Simulation summary

According to DFT-PBEsol, FeGaO3 [R-3, No. 148] (-4.5% strain along [1-100], no Poisson relaxation) has a mean distance to the nearest neighbour of 1.898 Å, a shortest distance from Ga to its first shell of neighbours of 1.896 Å and a longest distance from Ga to its first shell of neighbours of 2.059 Å. According to r2SCAN+D3(BJ)-ATM, hafnium orthosilicate (HfSiO4) [P-6m2, No. 187] (under biaxial strain of +2% in the (10-10) plane) has an energy relative to the unstrained cell of 6.775 meV/atom and a mean in-plane stress, positive in tension of 2.416 GPa. At the DFT-PBEsol level, Y2Ni2SiTe [R3m] shows a volume of 19.3 Å³/atom. At the DFT-PBE level, MgP2Ru [R3m, No. 160] shows a volume of 20.8 Å³/atom.